First-principles data

| Crystal | Space group | System | Theory | Remark | Electron affinity [eV] | observed |
|---|---|---|---|---|---|---|
| (0001)-oriented phenacite-type germanium nitride surface | - | 7.8 Å film | GGA-PBEsol | - | 5.39 | - |
| (100)-oriented ordered In0.75Ga0.25Te surface | I-42m | 12.3 Å film | GGA-PBE | - | 4.35 | - |
| (100)-oriented O'3-sodium nickel oxide surface | - | 10.0 Å film | LDA+U | - | 5.90 | - |
| (001)-oriented rock salt yttrium nitride surface | Fm-3m | 7.4 Å film | GGA-PBEsol | - | 2.98 | - |
| rock-salt GaN | Fm-3m | (001) surface, 12.7 Å film | GGA-PBEsol | - | 4.57 | GaN (wurtzite, P63mc): electron affinity = 4.2 eV |
| GeSb2SeTe3 | - | sheet | r2SCAN meta-GGA | doubtful | 5.24 | - |
| (11-20)-oriented Cs4PBr surface | R-3m | 9.4 Å film | r2SCAN meta-GGA | - | 1.53 | - |
| (11-20)-oriented ordered InP0.5Sb0.5 surface | P3m1 | 4.3 Å film | DFT-LDA | - | 3.93 | - |
| ZrTiPt2Se4Te4 | - | sheet | GGA-PBEsol | doubtful | 4.54 | - |
| Ga2AlNP2 | P3m1 | (11-20) surface, 5.5 Å film | PBE+D3(BJ) | - | 4.68 | - |
| KSnAs | P63mc | (10-10) surface, 7.1 Å film | DFT-LDA | - | 2.98 | - |
| tantala | - | (010)-oriented film, about 13 Å thick | GGA-PBE | - | 4.52 | - |
| BaZrS3 | P3m1 | (11-20) surface, 8.9 Å film | HSE06@PBE | - | 2.26 | - |
| (001)-oriented rock salt potassium chloride surface | - | 12.5 Å film | GGA-PBEsol | - | 1.21 | KCl (Fm-3m): electron affinity = 0.413 eV |
| ordered GaSe0.5S0.5 | P3m1 | 2D form, 1 layer | PBE+D3(BJ) | doubtful | 3.97 | - |
| (11-20)-oriented ordered Si0.5Ge0.25Sn0.25 surface | R3m | 6.1 Å film, hydrogen-capped | GGA-PBEsol | - | 3.39 | - |